- Co2 Pd3 in R-3m: r²SCAN Co 3d partial density of states at the Fermi level per eV per Co atom 0.96, Pd 4d partial density of states at the Fermi level per eV per Pd atom 0.82
- B2 Mo1 V2 in P4/mbm: r²SCAN spectral reflectance R(λ) at 450 nm 55 %, spectral reflectance R(λ) at 550 nm 55 %, spectral reflectance R(λ) at 633 nm 53 %, spectral reflectance R(λ) at 650 nm 53 %